When a neutral Ga vacancy (next to 3 N) in Ga3Al5N4P4 in Pm (32-atom cell) is calculated with r2SCAN (remark: doubtful: the result may have an error that comes from the set-up or the analysis), the average displacement of first-nearest-neighbor atoms away from the defect site is 0.351 Å.
When the V(Rh)× defect in rhombohedral Nb7Rh in R-3m (simulation box of 32 atoms) is calculated with r2SCAN, the average displacement of first-nearest-neighbor atoms away from the defect site is -0.016 Å and the max. displacement of host atoms is 0.131 Å.
When the V(Zr)× defect in triclinic Hf2Zr2N3 in P-1 (simulation box of 28 atoms) is calculated with r2SCAN, the average displacement of first-nearest-neighbor atoms away from the defect site is 0.077 Å and the max. displacement of host atoms is 0.105 Å.
We ran r2SCAN on the V(S)× defect (5-fold site) in tetragonal La6YS8 in I4/mmm (simulation box of 30 atoms) and found that its average displacement of first-nearest-neighbor atoms away from the defect site is 0.025 Å and its max. displacement of host atoms is 0.044 Å.
When the V(Si)× defect (site 5 of 5) in monoclinic Ge2Si9C in Cm (simulation box of 36 atoms) is calculated with r2SCAN, the average displacement of first-nearest-neighbor atoms away from the defect site is -0.233 Å and the max. displacement of host atoms is 0.306 Å.
When the V(As)× defect in monoclinic Sc4SiAsS2 in P2/m (simulation box of 32 atoms) is calculated with r2SCAN, the average displacement of first-nearest-neighbor atoms away from the defect site is 0.044 Å and the max. displacement of host atoms is 0.049 Å.
We ran r2SCAN on the V(Ru)× defect in hexagonal Zr2RuGa3 in P63/mmc (simulation box of 36 atoms) and found that its average displacement of first-nearest-neighbor atoms away from the defect site is -0.072 Å and its max. displacement of host atoms is 0.079 Å.
When a neutral Pd vacancy in MgLa2Pd2 in P4/mbm (30-atom cell) is calculated with r2SCAN, the average displacement of first-nearest-neighbor atoms away from the defect site is 0.024 Å and the max. displacement of host atoms is 0.099 Å.
When the Cu(Ti)× defect in tetragonal TiCu2Ge in P4/mmm (simulation box of 32 atoms) is calculated with r2SCAN, the average displacement of first-nearest-neighbor atoms away from the defect site is -0.040 Å and the max. displacement of host atoms is 0.059 Å.
We ran r2SCAN on the V(Cd)× defect (site 2 of 2) in trigonal ordered Mg0.5Cd0.5S in P3m1 (simulation box of 32 atoms) and found that its average displacement of first-nearest-neighbor atoms away from the defect site is -0.102 Å and its max. displacement of host atoms is 0.187 Å.
We ran r2SCAN+D3(BJ) on a neutral Hf vacancy (next to 3 S and 3 Se) in Hf3Ta2S5Se5 in P3m1 (45-atom cell) and found that its average displacement of first-nearest-neighbor atoms away from the defect site is 0.381 Å and its max. displacement of host atoms is 0.838 Å.
We ran r2SCAN on the V(P)× defect (next to 1 Ga and 3 In) in orthorhombic ordered In0.75Ga0.25P0.75As0.25 in Amm2 (simulation box of 32 atoms) and found that its average displacement of first-nearest-neighbor atoms away from the defect site is -0.143 Å and its max. displacement of host atoms is 0.636 Å.